Computed values

hexagonal MoC in P-6m2, Na diffusing by the vacancy mechanism, occupying the Mo lattice site, associated with a missing Mo atom
functional: r2SCAN
remark: not checked against measurements; the host rearranges differently round the pair and the lone vacancy
vacancy–solute binding energy, positive for attraction: 1.06 eV

ZrC in Fm-3m, Zn migration by the vacancy mechanism, on C's site, paired with a vacancy of C
functional: RPBE on r2SCAN geometries
remark: not checked against measurements
vacancy–solute binding energy, positive for attraction: 0.10 eV

trigonal Ta$_2$N in P-31m, Fe diffusing by the vacancy mechanism, occupying the Ta lattice site, associated with a missing Ta atom
functional: optB86b-vdW on r2SCAN geometries
remark: not checked against measurements
vacancy–solute binding energy, positive for attraction: 0.33 eV

hexagonal Ti$_5$Si$_3$ in P6$_3$/mcm, Zr diffusing by the vacancy mechanism, occupying the Ti lattice site, associated with a missing Ti atom
functional: RPBE on r2SCAN geometries
remark: not checked against measurements; a structure wasn't relaxed in its final electronic state
vacancy–solute binding energy, positive for attraction: 0.02 eV

hexagonal Pd$_2$Si in P-62m, Zn diffusing by the vacancy mechanism, occupying the Pd lattice site, associated with a missing Pd atom
functional: RPBE on r2SCAN geometries
remark: not checked against measurements
vacancy–solute binding energy, positive for attraction: 0.05 eV

orthorhombic TiSi in Pnma, Al diffusing by the vacancy mechanism, substituting for Si, with an Si vacancy partner, cell setting b < c < a
functional: optB86b-vdW on r2SCAN geometries
remark: not checked against measurements
vacancy–solute binding energy, positive for attraction: -0.02 eV

tetragonal Ru$_2$Al$_3$ in I4/mmm, vanadium diffusing by the vacancy mechanism, occupying the Ru lattice site, associated with a missing Ru atom
functional: PBEsol on r2SCAN geometries
remark: not checked against measurements
vacancy–solute binding energy, positive for attraction: 0.17 eV

IrAl in Pm-3m, Bi migration by the vacancy mechanism, on Ir's site, paired with a vacancy of Ir
functional: PBEsol on r2SCAN geometries
remark: not checked against measurements; may not be converged with the cell's size
vacancy–solute binding energy, positive for attraction: 0.37 eV

orthorhombic MoN in Pnma, Na diffusing by the vacancy mechanism, substituting for Mo, with an Mo vacancy partner, cell setting b < c < a
functional: PBEsol on r2SCAN geometries
remark: not checked against measurements; the perfect host can distort, which makes this less sure; a structure wasn't relaxed in its final electronic state
vacancy–solute binding energy, positive for attraction: 0.09 eV

TiN in Fm-3m, Sb migration by the vacancy mechanism, on N's site, paired with a vacancy of N
functional: PBEsol on r2SCAN geometries
remark: not checked against measurements
vacancy–solute binding energy, positive for attraction: 0.24 eV

hexagonal NbN in P-6m2, Rh diffusing by the vacancy mechanism, occupying the Nb lattice site, associated with a missing Nb atom
functional: RPBE on r2SCAN geometries
remark: not checked against measurements
vacancy–solute binding energy, positive for attraction: 0.92 eV

cubic AuAl$_2$ in Fm-3m, Ta diffusing by the vacancy mechanism, occupying the Al lattice site, associated with a missing Al atom
functional: optB86b-vdW on r2SCAN geometries
remark: not checked against measurements
vacancy–solute binding energy, positive for attraction: 0.38 eV

cubic RuSi in Pm-3m, K diffusing by the vacancy mechanism, occupying the Ru lattice site, associated with a missing Ru atom
functional: optB86b-vdW on r2SCAN geometries
remark: not checked against measurements; may not be converged with the cell's size
vacancy–solute binding energy, positive for attraction: 0.35 eV

cubic PtAl$_2$ in Fm-3m, La diffusing by the vacancy mechanism, occupying the Al lattice site, associated with a missing Al atom
functional: PBEsol on r2SCAN geometries
remark: not checked against measurements; may not be converged with the cell's size; the host rearranges differently round the pair and the lone vacancy
vacancy–solute binding energy, positive for attraction: 1.63 eV

TaSi2 in P6222, Re migration by the vacancy mechanism, on Ta's site, paired with a vacancy of Ta
functional: RPBE on r2SCAN geometries
remark: not checked against measurements
vacancy–solute binding energy, positive for attraction: 0.31 eV

cubic NiAl in Pm-3m, Re diffusing by the vacancy mechanism, occupying the Al lattice site, associated with a missing Al atom
functional: PBEsol on r2SCAN geometries
remark: not checked against measurements; in the lowest pair an atom of Ni has filled the Al vacancy and left its own site empty
vacancy–solute binding energy, positive for attraction: 0.34 eV